Calculated properties

amorphous InGaZnO4 of low density (4.75 g/cm³), In atom (bonded to 5 O at 2.04 to 2.23 Å), defect-free, quenched sample 6; r2SCAN meta-GGA (remark: such values missed their lab check, which had only other elements; a learned potential made the glass); C_Q(¹¹⁵In): -143 MHz; quadrupolar asymmetry parameter ηQ: 0.44